DFT results

pristine Mo(110), reaction Ru(EtCp)2 → C14H17Ru* + H* (by C-H scission; Ru(EtCp)2 = bis(ethylcyclopentadienyl)ruthenium) at a full inhibitor layer of bis(dimethylamino)dimethylsilane (bound by SiMe2(NMe2)2 → SiC6H17N2* + ½ H2; 2.0 per nm²), less one molecule per cell,, 10 Pa gas pressure, 1.54 nm² cell
functional: transition-state theory on optB88-vdW//r2SCAN+rVV10
remark: not checked against measurements; an unconfirmed saddle; the inhibitors move aside, over an unknown barrier; with estimated vibrations
base-10 logarithm of the reverse rate coefficient in s⁻¹ at 250 °C: 10.4
base-10 logarithm of the reactive sticking coefficient, 250 °C: 0.0

gaseous BOBr, name: bromooxoboron
functional: binary-encounter-Bethe (BEB) theory on Hartree-Fock orbitals with an ωB97M-V threshold
remark: not checked against measurements
Maxwellian EII rate coefficient at kT_e = 2 eV: 7.3e-17 m³/s
Maxwellian EII rate coefficient at kT_e = 3 eV: 8.1e-16 m³/s
Maxwellian EII rate coefficient at kT_e = 5 eV: 6.5e-15 m³/s
Maxwellian EII rate coefficient at kT_e = 10 eV: 3.9e-14 m³/s

o-hafnium oxide in Pca2₁, no. 29, Ti_Hf, best-case growth conditions for incorporation, μ_Ti = -2.02 eV and μ_Hf = -3.37 eV with the elemental standard states as zero
functional: r2SCAN with HSE06 band edges
remark: not checked against measurements
charge-state +2 formation energy (EF at the VB maximum): -0.94 eV
charge-state 0 formation energy (EF at the VB maximum): 0.56 eV
charge-state -1 formation energy (EF at the VB maximum): 4.51 eV
charge-state -2 formation energy (EF at the VB maximum): 9.48 eV
ΔHf (EF = E_VBM + Eg/2): 0.56 eV

Si-N bond breaking in silicon nitride (modeled by the cluster Si(OH)₃-NHSiH₃) by H2O with assistance from 1,2-ethanediamine in aqueous solution, 3 additional explicit H₂O, etchant at 1 mol L⁻¹, alternative pathway (associative) rather than the lowest found
functional: r2SCAN-D4/SMD//B3LYP-D4
remark: this method missed its lab check; ωB97M-V's Si-N barriers are far below those from measured etch rates
ΔG‡(25 °C, largest rise from reactants or any earlier minimum): 64.1 kJ mol⁻¹

Si(111) with each surface Si atom capped by one hydrogen atom, reaction Si-H* + GaMe3 → Si-GaMe2* + CH4 (ligand exchange on a hydrogen-ended surface), 1.15 nm² supercell
functional: r2SCAN+rVV10
saddle-point distance R(H···C) of the bond formed in the reaction: 1.62 angstrom
saddle-point distance R(Ga···Si) of the bond formed in the reaction: 2.75 angstrom
TS bond length of the scissile Si-H bond: 1.85 angstrom
TS bond length of the scissile Ga-C bond: 2.16 angstrom
lower bound on the imaginary frequency of the transition state: 1081 cm⁻¹

gas-phase dissociative electron attachment e⁻ + Al(iBu)Cl2 → AlCl2 + iBu⁻
functional: PBE0-D3(BJ)//ωB97X-D3(BJ)
remark: not checked against measurements
minimum energy thermochemically required for the reaction at 0 K: 3.34 eV

Sb on Sn's site in free-standing monolayer 1T-SnSe2
functional: r2SCAN+rVV10
remark: not checked against measurements
E_f (q = 0) vs. solid Sb and α-Sn: 0.92 eV

amorphous GaZnO_x (Ga/Zn = 1/2), Zn atom (bonded to 5 O; 3.85 Å from the defect) at an O vacancy holding two H (charge +2; as one H on metal and a hydroxyl; the missing O was bonded to 1 Ga and 3 Zn; nearest metals Ga at 1.9 Å, Zn at 1.9 Å, Zn at 2.1 Å, Zn at 2.8 Å and Zn at 3.3 Å)
functional: r²SCAN
remark: such values missed their lab check; a learned potential made the glass
C_Q(⁶⁷Zn): -23.6 MHz
electric field gradient asymmetry parameter: 0.73

a-In–Ga–Zn–O with cation ratio In:Ga:Zn = 2:1:2, Zn atom (bonded to 4 O; 3.66 Å from the defect) at interstitial H (charge -1; as H on metal; nearest metals Zn at 1.8 Å, In at 1.9 Å, Zn at 2.4 Å, In at 3.3 Å and Zn at 3.4 Å)
functional: r²SCAN
remark: such values missed their lab check; a learned potential made the glass; usually not the lowest form at this charge
C_Q(⁶⁷Zn): -10.7 MHz
electric field gradient asymmetry parameter: 0.37

wurtzite-structure GaN with 33.3% of its cation sites occupied by Gd, cell and ions relaxed to zero stress, single Ga₃₂Gd₁₆N₄₈ SQS cell
functional: GGA-PBEsol
remark: the same calculation in r2SCAN+rVV10 missed its lab check
εxx^∞ (x ⊥ c): 6.84
εzz^∞ (z ∥ c): 6.90

a-Si₃N₄ with 4.3 NH₂/nm² and 4.3 NH/nm², reaction [C2H3O2]* + Mo(C6H6)2 → [C2H3O2]Mo(C6H6)* + C6H6 at a full inhibitor layer of acetic acid (bound by AcOH + NH2* → C2H3O2* + NH3; 4.3 per nm²), less one molecule per cell,, 1.16 nm² supercell
functional: ωB97M-V//r2SCAN+rVV10
remark: not checked against measurements; a structure isn't fully relaxed; its edge-sharing tetrahedra may be unusually reactive; one patch of a glass that a learned potential made; the separated products may be too high; the slab has a lower form
reaction energy from the separated reactants to the separated products: 0.09 eV

intermediate in the aqueous cleavage of the Ge-Ge bond of GeH2(OH)-GeH3 (a cluster model of germanium) by water, 3 further explicit waters, in pure water, direct path with no adduct; at this point: with the bond broken and a new group on the center
functional: ωB97M-V/SMD//B3LYP-D4
IAO net charge q(Ge) of the central atom: 1.18 e
net atomic charge of the leaving Ge from IAO population analysis: -0.36 e